DFT results

r²SCAN+SOC gives Ta4Pt4AlIn3 in #215 a mixing enthalpy with respect to F-43m TaPtAl and F-43m TaPtIn of 1.732 meV atom⁻¹.